{"compound": "thermal ALD of Ru on Ru(0001) from Ru(PhEt)(chd), then CH3CH2I, then H2", "system": "doses: 10 Pa for 2 s then 100 Pa for 10 s then 100 Pa for 10 s, with 5 s purges, PhEt: ethylbenzene, chd: 1,3-cyclohexadiene", "method": "a mean-field microkinetic model on r²SCAN+rVV10//rev-vdW-DF2 (worse than guessing on published processes)", "remark": "this model missed its lab check; the model has no sink for the precursor's carbon, so any that stays limits growth; no growth of Ru, with solid C favoured; that may be false, as this functional puts deposition too far uphill", "net areal density of Ru atoms added per cycle at 200 °C [atoms/nm²]": 0.0053, "net areal density of Ru atoms added per cycle at 300 °C [atoms/nm²]": 0.0082}